Calculated properties

Crystal & System & Functional & Result \\
\hline
second intermediate in the aqueous oxidation of the Ge-Si bond of Ge(SiH$_{3}$)$_{2}$(OH)-SiH$_{3}$ (a cluster model of SiGe) by H$_{2}$O$_{2}$ & 3 further explicit waters, etchant at 1 mol/L, multistep oxidation; at this point: with the bond whole & ωB97M-V/SMD//B3LYP-D4 & WBI(Ge–Si_leaving) 0.34; IAO charge on the central Ge atom 0.02 e; leaving Si atom charge (IAO) 0.87 e \\
first transition state for Ge–Si bond cleavage in Ge(SiH$_{3}$)(OH)F-SiH$_{3}$ (SiGe cluster model) by HF in water & 3 further explicit waters, etchant at 1 mol/L, associative path; at this point: Ge-F forms and H transfer & ωB97M-V/SMD//B3LYP-D4 & WBI(Ge–Si_leaving) 0.94; IAO charge on the central Ge atom 0.91 e; leaving Si atom charge (IAO) 0.44 e; Ge-F WBO (bond being formed) 0.19 \\